First-principles data

Within HSE, the (1 0 0) face of monoclinic CrP2 in #12 (17.6 Å film) (remark: doubtful: it includes the strain energy of another functional's geometry) is found to have a surface energy of 1.74 J/m2.
Within PET-OMAD-S (machine-learned potential), the (1 0 0) face of orthorhombic NSnZr3 in #63 (5.1 Å film) is found to have a surface energy of 1.95 J/m2.